HgCdSSe [P3m1], uniaxial [11-20] strain of -0.75% by PBE -> average Poisson strain 0.267 %
Bi3Sr5 [P63/mcm], uniaxial [11-20] strain of +1.5% by PBEsol -> average Poisson strain -0.352 %
SnSi5C3Ge3 [P3m1], uniaxial [0001] strain of -1% by PBE -> average Poisson strain 0.180 %
WP (tungsten monophosphide) [P-6m2], uniaxial [11-20] strain of +1% by PBE -> average Poisson strain -0.260 %
FeMnLi2O4 [I-4m2], uniaxial [110] strain of -1% by PBE -> average Poisson strain 0.230 %
LiIrAu [Imma], -3.6% uniaxial strain along [100] by PBEsol -> average Poisson strain 1.127 %
MoWS4 [P-6m2], uniaxial [0001] strain of +1.5% by r²SCAN+D3(BJ) -> average Poisson strain -0.043 %
TlGaSSe [P-6m2], +1% uniaxial strain along [1-100] by PBE+D3(BJ) -> average Poisson strain -0.272 %
Cd2SSe [P4/mmm], uniaxial [001] strain of +1.6% by PBEsol -> average Poisson strain -0.386 %
L10 CuNi, uniaxial [110] strain of -1% by LDA -> average Poisson strain 0.428 %
Al2GaInO6 [R3], uniaxial [0001] strain of -2% by r2SCAN -> average Poisson strain 0.428 %
Zr3CN2 [P-3m1], uniaxial [1-100] strain of +1.5% by PBEsol -> average Poisson strain -0.355 %